Calculated properties

[DFT-HSE06] a-InGaZnO (In:Ga:Zn = 3:1:1) with one O atom replaced by Cl (remark: a learned potential made the glass; not checked against measurements; some of the neutral vacancies are shallow in r2SCAN, and may ionise in a larger cell): standard deviation over sites of the Fermi level, counted upwards from the conduction band minimum, at which the ion takes two electrons and parts into a neutral O vacancy and a distant ion (charge +1) = 0.37 eV
[HISS] a-InGaZnO (In:Ga:Zn = 1:1:4) with one O atom replaced by F (remark: a learned potential made the glass; not checked against measurements; the sites that gave a value needn't be typical): standard deviation over sites of the Fermi level, counted upwards from the conduction band minimum, at which the ion takes two electrons and parts into a neutral O vacancy and a distant ion (charge +1) = 0.21 eV
[DFT-r2SCAN] a-InGaZnO (In:Ga:Zn = 1:3:2) with one O atom replaced by Cl (remark: a learned potential made the glass; not checked against measurements): standard deviation over sites of the Fermi level, counted upwards from the conduction band minimum, at which the ion takes two electrons and parts into a neutral O vacancy and a distant ion (charge +1) = 0.24 eV
[HSE06 (relaxed in HSE06)] F on O's site in amorphous In-Ga-Zn oxide (In:Ga:Zn = 3:2:1) (remark: a learned potential made the glass; not checked against measurements; some of the neutral vacancies are shallow in r2SCAN, and may ionise in a larger cell): standard deviation over sites of the Fermi level, counted upwards from the conduction band minimum, at which the ion takes two electrons and parts into a neutral O vacancy and a distant ion (charge +1) = 0.15 eV
[DFT-r2SCAN] substitutional F at the O site in low-density amorphous InGaZnO4 (ρ = 5.24 g/cm³) (remark: a learned potential made the glass; not checked against measurements): standard deviation over sites of the Fermi level, counted upwards from the conduction band minimum, at which the ion takes two electrons and parts into a neutral O vacancy and a distant ion (charge +1) = 0.19 eV
[DD-PBE0] a-InGaZnO (In:Ga:Zn = 2:1:1) with one O atom replaced by Cl (remark: a learned potential made the glass; not checked against measurements; the sites that gave a value needn't be typical): standard deviation over sites of the Fermi level, counted upwards from the conduction band minimum, at which the ion takes two electrons and parts into a neutral O vacancy and a distant ion (charge +1) = 0.26 eV